Simulation summary

Formula, Space group, System, Functional, Remark, Result
fluorite-type AuIn2, -, "(110) plane strained biaxially by +3%, remaining dimensions unchanged", PET-MAD-S 1.6 (machine-learned potential), -, "energy relative to the unstrained cell 16.23 meV/atom; mean in-plane stress, positive in tension 3.374 GPa"
Rb2LiMnH6, P-3m1, -, HSE06, -, net magnetic moment 0.20 μB/atom
AlF6Ir, R-3, -, PET-OMat-S (machine-learned potential), -, volume 12.1 Å³/atom
Co4CuV5, P4/mmm, -, PET-OMat-S (machine-learned potential), -, lowest optical phonon at the zone centre (negative if imaginary) 65.94 cm⁻¹
AlKSe2, I-42d, at 4 gigapascals, WC, -, volume 24.7 Å³/atom
AuCuP2Sr2, P-6m2, -, LDA, -, density of states within about 0.2 eV of the Fermi level 0.162 states/eV per atom
L10 NiPd, -, -, PBEsol, without LO-TO splitting, highest zone-center phonon frequency 256 cm-1
Se4TaTi, P-3m1, -, v2-sregTM, -, density of states within about 0.2 eV of the Fermi level 0.449 states/eV per atom
Li2Nb6O30Ti7, P3, "-4.5% [1-100] uniaxial strain, lateral dimensions fixed", PBEsol, doubtful, mean electron effective mass 2.36 m_e
C3TiV3, R3m, "(0001) biaxial strain, ε = +1.5%", r²SCAN, -, calculated band gap 0.00 eV
TiNbSn2As2, P4mm, -, LDA, -, calculated band gap 0.00 eV
face-centered cubic palladium, -, "(111) plane strained biaxially by +1.5%, remaining dimensions unchanged", MEAM (force field), -, "energy relative to the unstrained cell 8.438 meV/atom; mean in-plane stress, positive in tension 5.827 GPa"
CrLuRh6, P4/mmm, -, r²SCAN, -, density of states within about 0.2 eV of the Fermi level 0.762 states/eV per atom; shear modulus (Hill average) 122.2 GPa; Young's modulus (Hill average) 310.8 GPa; elastic constant C11 354.2 GPa; elastic constant C12 174.3 GPa; elastic constant C13 160.9 GPa
NbPtSnTe6, R3, "(0001) biaxial strain, ε = +2%", rVV10, -, "density of states within about 0.2 eV of the Fermi level 0.494 states/eV per atom; energy relative to the unstrained cell 5.368 meV/atom; mean in-plane stress, positive in tension 1.395 GPa"
AsGa3In2P4, Cm, at 4 gigapascals, SevenNet-0 (machine-learned potential), -, volume 22.1 Å³/atom
CrMg6, Fm-3m, -, AM05, not the ground state, density of states within about 0.2 eV of the Fermi level 0.525 states/eV per atom; largest spin moment on one atom 3.590 μB
carbon bisulfide, P4_2/mnm, -, HSE06+D3, doubtful, hole mass (harmonic mean over directions) 1.118 m_e
SeW2, C2/m, -, GFN1-xTB (tight binding), -, density of states within about 0.4 eV of the Fermi level 0.551 states/eV per atom
Pt4S3Se7V, P3m1, -, r²SCAN, -, net magnetic moment 0.08 μB/atom
N2S7, P-1, -, SG4, -, hole mass (harmonic mean over directions) 1.287 m_e
Fe3Mn2Ni3Pt2, P4/mmm, -, PET-OMat-S (machine-learned potential), not the ground state, lowest optical phonon at the zone centre (negative if imaginary) 48.38 cm⁻¹
AlAsIn4N4, R3m, -, MACE-MPA-0 (machine-learned potential), -, elastic constant C44 21.08 GPa; Poisson's ratio (Hill average) 0.373; Vickers hardness (empirical estimate) 4.011 GPa; longitudinal speed of sound in a polycrystal 4.650 km/s; transverse speed of sound in a polycrystal 2.091 km/s; elastic Debye temperature 273.8 K
HgPd2Pt5, I4/mmm, -, SOGGA11, -, formation energy -0.01 eV/atom
PtAuAg10, Cm, +1.6% uniaxial strain along [010], LDA, -, density of states within about 0.4 eV of the Fermi level 0.295 states/eV per atom
In3Lu3S4Se2, P1, -, SOGGA, -, calculated smallest direct gap 0.767 eV
HgMg3Se3Te, P3m1, -, r²SCAN, -, volume 28.6 Å³/atom
PbSnZn2Se4, R3m, -, PBEsol, -, density of states within about 0.2 eV of the Fermi level 0.104 states/eV per atom
NbO5Ta, Pm, "(001) biaxial strain, ε = +0.8%", r²SCAN, doubtful, mean electron effective mass 0.50 m_e
TaNb2Mn3, I4/mmm, I4/mmm order with 56% unlike pairs, MS-PBEl, -, calculated band gap 0.00 eV
CrPt5, P4/mmm, -, PBEsol+DMFT, -, largest lasting moment of a d shell in the paramagnet 2.869 μB; largest instantaneous moment of a d shell 3.281 μB
BaMg3O6Sr2, C2, -, HSE06, -, mean electron effective mass 0.41 m_e
Cd3Se5TeZn3, P3m1, "(0001) plane strained biaxially by +1.6%, remaining dimensions unchanged", M05-2X, -, calculated smallest direct gap 3.704 eV